Formula	Space group	Case	Functional	Remark	Isotropic ²⁷Al hyperfine coupling a [MHz]	Axial ²⁷Al hyperfine coupling b (A∥ = a + 2b) [MHz]
wurtzite AlN	P63mc	Si on Al's site next to a vacancy of N, charge -1, spin 1/2, about Cs symmetry, nucleus: Al with 3 N at 1.93 to 1.95 Å, 2.71 Å from the atom with the most spin, mean of 2 alike	HSE06	the isotropic part lacks core polarization	314	18.8